DFT results

[rev-vdW-DF2] the reaction cyclo[CCCHCHCHCH]* → CHCHCHCHCC* on Mo(111) (remark: this method missed its lab check): barrier height from the adsorbed reactant to the transition state = 0.65 eV
[r2SCAN+rVV10//rev-vdW-DF2] reaction Al(CH3CH(CH2)CH3)(EtCp)* → Al(CH3CH(CH2)CH3)* + (EtCp)* on Al/Ir-terminated IrAl(110) (remark: the same calculation in rev-vdW-DF2 missed its lab check): barrier height from the adsorbed reactant to the transition state = 0.35 eV
[RPBE//rev-vdW-DF2] the reaction Ru(CH2CHCHCH2)(PhEt)* → Ru(cyclo[C(CH2CH2)CHCHCHCHCH])(CH2CHCHCH2)* + H* on Ru(10-15), PhEt: ethylbenzene (remark: DFT didn't follow the whole path; further bonds break past the saddle): barrier height from the adsorbed reactant to the transition state = 1.14 eV, Ea,app (from the gas-phase reactant) = -0.61 eV
[rev-vdW-DF2] elementary step CH3C* + * → CH3* + C* on Co(0001) (remark: this method missed its lab check): barrier height from the adsorbed reactant to the transition state = 1.74 eV
[optB88-vdW//rev-vdW-DF2] splitting of CH3N(CH)CH* into CH3NCH* + CH* on the mixed aluminum/rhodium-terminated RhAl(110) surface (remark: the same calculation in rev-vdW-DF2 missed its lab check): barrier height from the adsorbed reactant to the transition state = 1.04 eV
[r2SCAN+rVV10//rev-vdW-DF2] dissociation of adsorbed CH3CH(CH3)NCHCHNC(CH3)CH3 into adsorbed CH3CH(CH3)NCHCHNC(CH2)CH3 and H on the Ni/Si-terminated NiSi(111) surface (remark: the same calculation in rev-vdW-DF2 missed its lab check; the surface itself rearranges): barrier height from the adsorbed reactant to the transition state = 1.00 eV
[optB88-vdW//rev-vdW-DF2] CHNH* dissociation into CH* and NH* on the Al-terminated θ-CuAl2(001) surface (remark: the same calculation in rev-vdW-DF2 missed its lab check): barrier height from the adsorbed reactant to the transition state = 0.91 eV
[RPBE//rev-vdW-DF2] reaction Ir(acac)2* → Ir(acac)* + acac* on Si-terminated IrSi(011) (axes b < a < c), acac: acetylacetonate: barrier height from the adsorbed reactant to the transition state = 0.36 eV
[rev-vdW-DF2] dissociation of adsorbed CH3CH2CHC into adsorbed CH3CHCHC and H on the Al/Ni-terminated NiAl(110) surface (remark: this method missed its lab check): barrier height from the adsorbed reactant to the transition state = 1.07 eV
[rev-vdW-DF2] reaction Mo((CH3)3CN)2(HN(CH3)2)(NH2)* → Mo((CH3)3CN)2(NH2)* + HN(CH3)2* on Mo/N-terminated β-Mo2N(001) (remark: this method missed its lab check; the program warned about an electronic state; the barrier may be too low, as DFT didn't follow the whole path): barrier height from the adsorbed reactant to the transition state = 0.26 eV
[RPBE//rev-vdW-DF2] W(C2H5)F4* → WF4* + C2H5* on W(110): barrier height from the adsorbed reactant to the transition state = 0.42 eV
[RPBE//rev-vdW-DF2] SiH3N(C(CH3)(NCH(CH3)2))(CH(CH3)2)* → iPr-amd* + SiH3* on the Ni-terminated δ-Ni2Si(100) surface (axes b < a < c), iPr-amd: N,N'-diisopropylacetamidinate (remark: it probably has a faster way to split): barrier height from the adsorbed reactant to the transition state = 1.21 eV, Ea,app (from the gas-phase reactant) = 0.52 eV
[RPBE//rev-vdW-DF2] the reaction CH3CH2CH2CH3* → CH3CH2CH2CH2* + H* on Si-terminated hexagonal MoSi2(10-11) (remark: the reactant is unbound in this method, so this means little): barrier height from the adsorbed reactant to the transition state = 1.67 eV
[RPBE//rev-vdW-DF2] elementary step CHNH2* + * → CHNH* + H* on RuAl(100) with Al termination: barrier height from the adsorbed reactant to the transition state = 0.69 eV
[RPBE//rev-vdW-DF2] the reaction CH2C* → CHC* + H* on Rh(211): barrier height from the adsorbed reactant to the transition state = 0.31 eV
[RPBE//rev-vdW-DF2] the reaction SiI3CH2CHCH2* → CH2CHCH2* + SiI3* on Co/Si-terminated CoSi(100) (remark: a lower path, on which other bonds change too, may exist): barrier height from the adsorbed reactant to the transition state = 1.01 eV, Ea,app (from the gas-phase reactant) = 0.48 eV